At the HSE06 on r2SCAN+rVV10 geometries level, polar o-HfO2 with 6.25% of the cations replaced by Y and 1.56% of the O sites left vacant as compensation (Hf30Y2O63 SQS (one configuration), (111) film strained biaxially by +3%, collective polarization reversal, anions crossing the cation planes, Pbcm-mediated) (remark: not checked against measurements) shows a polarization reversal barrier of 211.6 meV per formula unit. According to DFT (r2SCAN), Ca-Sn co-doped wurtzite AlN with 12.5% Ca and 12.5% Sn on the cation sites (σ = 0, Al36Ca6Sn6N48 SQS (one configuration), lowest path found for P reversal of 48 f.u., no constraint on the path) (remark: not checked against measurements) has a polarization reversal barrier of 67.2 meV per formula unit. According to DFT (PBEsol), polar orthorhombic (Pca21) Hf0.5Zr0.5O2 with Sr on 3.12% of the cation sites and compensating vacancies on 1.56% of the O sites ((001) film at +2% biaxial strain, one quasi-random Zr16Hf15SrO63 cell, lowest unconstrained path found for polarization reversal in 32 formula units) (remark: not checked against measurements; the path passes a structure below both polar states; its saddle is one of uniform reversal) has a polarization reversal barrier of 15.6 meV per formula unit. According to HSE06 on r2SCAN+rVV10 geometries, polar o-Hf0.5Zr0.5O2 with 3.12% of the cations replaced by Mg and 1.56% of the O sites left vacant as compensation ((001) film, biaxial strain ε = +1%, one Zr16Hf15MgO63 quasirandom cell, lowest-lying unconstrained +P to −P path found, 32 f.u.) (remark: not checked against measurements; the path passes a structure below both polar states; the saddle is unconfirmed) has a polarization reversal barrier of 4.9 meV per formula unit. At the DFT (PBEsol) level, polar o-Hf0.5Zr0.5O2 with 12.5% of the cations replaced by Gd and 3.12% of the O sites left vacant as compensation (Hf14Zr14Gd4O62 SQS (one configuration), (111) film strained biaxially by 0%, collective polarization reversal, anions crossing the cation planes, Pbcm-mediated) (remark: not checked against measurements) shows a polarization reversal barrier of 164.8 meV per formula unit, an energy of the switched state referenced to the as-built state, dopants staying on the same sites of 24.1 meV per formula unit and a P_s along c (ΔP/2) of 69.9 μC/cm². At the r2SCAN+rVV10 level, the polar Pca2₁ phase of HfO2 with 12.5 cat.% Ti ((001) film, biaxial strain ε = -2%, one Hf28Ti4O64 quasirandom cell, lowest-lying unconstrained +P to −P path found, 32 f.u.) (remark: not checked against measurements; the path passes a structure below both polar states) shows a polarization reversal barrier of 23.8 meV per formula unit. According to DFT (PBEsol), wurtzite Zn0.67Mg0.33O with S on 2.08% of the anion sites (stress-free, one quasi-random Zn32Mg16O47S cell, lowest unconstrained path found for polarization reversal in 48 formula units) (remark: not checked against measurements; its saddle is one of uniform reversal) has a polarization reversal barrier of 70.2 meV per formula unit. At the DFT (LDA) level, Ca-Hf co-doped wurtzite AlN with 8.33% Ca and 8.33% Hf on the cation sites ((0001) film with ε_xx = ε_yy = -3% in the film plane, one Al40Ca4Hf4N48 SQS supercell, all dipoles reversed together via the layered hexagonal structure) (remark: not checked against measurements) shows a polarization reversal barrier of 566.4 meV per formula unit, an energy of the switched state referenced to the as-built state, dopants staying on the same sites of 17.8 meV per formula unit and a P_s along c (ΔP/2) of 140.2 μC/cm². According to HSE06 on r2SCAN+rVV10 geometries, ZrO2 in the polar orthorhombic (Pca2₁) phase with anion-site N (3.12%) and compensating vacancies on 1.56% of the O sites ((001) orientation, 0% equibiaxial strain, Zr32O61N2 simulation cell, homogeneous P reversal via polar/spacer layer role exchange) (remark: not checked against measurements) has a polarization reversal barrier of 48.1 meV per formula unit. At the r2SCAN+rVV10 level, polar o-HfO2 with 6.25% of the cations replaced by La and 1.56% of the O sites left vacant as compensation ((111) film, biaxial strain ε = +3%, one Hf30La2O63 quasirandom cell, lowest-lying unconstrained +P to −P path found, 32 f.u.) (remark: not checked against measurements; its saddle is one of uniform reversal) shows a polarization reversal barrier of 36.8 meV per formula unit. At the DFT (r2SCAN) level, polar orthorhombic (Pca21) HfO2 with Gd on 6.25% of the cation sites and compensating vacancies on 1.56% of the O sites ((111) film at -3% biaxial strain, one quasi-random Hf30Gd2O63 cell, uniform polarization reversal with oxygen crossing the cation planes, through Pbcm) (remark: not checked against measurements) shows a polarization reversal barrier of 150.1 meV per formula unit, an energy of the switched state referenced to the as-built state, dopants staying on the same sites of 12.4 meV per formula unit and a P_s along c (ΔP/2) of 67.1 μC/cm². According to DFT (LDA), polar orthorhombic (Pca21) HfO2 with Ca on 3.12% of the cation sites and Ta on 6.25% of the cation sites (stress-free, one quasi-random Hf29Ta2CaO64 cell, uniform polarization reversal with the polar and spacer layers swapping roles) (remark: not checked against measurements; another path to the same state is lower) has a polarization reversal barrier of 126.5 meV per formula unit.